Calculated properties

DFT-PBEsol gives InNa$_{2}$AgO$_{2}$ [I4mm, No. 107] a bulk modulus of 40 GPa.

SevenNet-l3i5 (machine-learned potential) predicts that Ga$_{3}$AlPSb$_{3}$ [P3m1, No. 156] has a bulk modulus of 44 GPa.

PET-OMat-S (machine-learned potential) predicts that PtAg$_{3}$ [Pm-3m, No. 221] has a bulk modulus of 122 GPa.

MACE-MPA-0 (machine-learned potential) gives Ru$_{2}$CoPdSi$_{8}$ [R3m, No. 160] a bulk modulus of 156 GPa.

SevenNet-l3i5 (machine-learned potential) gives Ti$_{4}$Cr$_{3}$N$_{7}$ [C2/m, No. 12] a bulk modulus of 224 GPa.

SevenNet-0 (machine-learned potential) predicts that ZrSnGe$_{2}$O$_{8}$ [P2/m, No. 10] has a bulk modulus of 196 GPa.

DFT-PBEsol gives Ti2Ni2Cu2Al9 [P3m1] a bulk modulus of 113 GPa.

PET-OMat-S (machine-learned potential) gives Au2Ga3AlP6 [Cm] a bulk modulus of 71 GPa.

optB88-vdW gives rock-salt NaF a bulk modulus of 49 GPa. As measured, NaF (Fm-3m) has a bulk modulus of 48.53 GPa (NaCl structure, 298 K, from single-crystal elastic constants).

PET-OMat-S (machine-learned potential) gives Ni2Pd2Si3Ge [Pm] a bulk modulus of 142 GPa.

DFT (r2SCAN) gives InSn [P6$_{3}$/mmc, No. 194] a bulk modulus of 45 GPa.

DFT-PBE gives half-Heusler NbRuSb [F-43m, No. 216] a bulk modulus of 169 GPa.

SevenNet-l3i5 (machine-learned potential) gives TaNb$_{2}$C$_{3}$ [I4/mmm, No. 139] a bulk modulus of 307 GPa.

MACE-MPA-0 (machine-learned potential) predicts that MgAg2Cd [Fm-3m] has a bulk modulus of 64 GPa.

RPBE gives Ba$_{2}$AlNbO$_{6}$ [Fm-3m, No. 225] a bulk modulus of 147 GPa.

DFT (r2SCAN) gives CdHg4Te5 [Imm2] a bulk modulus of 40 GPa.